DFT results

## hexagonal TiW$_{3}$P$_{4}$ (P-6m2)
r2SCAN results
shear modulus: 144 GPa
modulus of elasticity in tension: 356 GPa

## trigonal Zr$_{6}$CO$_{2}$ (P-31m)
r2SCAN results
shear modulus: 68 GPa
modulus of elasticity in tension: 180 GPa